Computed values

product complex of the gas-phase reaction RuCp2 + SiF(OSiH3)3 → RuCpF + Si(OSiH3)3(cyclo[CHCHCHCHCH]), singlet; second reactant: a molecular model of a fluoride; surface modeled: silica / ωB97M-V//ωB97X-D3(BJ) (remark: not checked against measurements) / ΔH_298 with respect to the isolated reactants: 205.6 kJ/mol